Computed values

With AM05+U, we obtain for Cu2CdSiS2Te2 [C2] (+2% uniaxial strain along [001], other dimensions held) a strain-induced change in total energy of 2.257 meV per atom and a uniaxial tensile stress (negative in compression) of 1.636 GPa.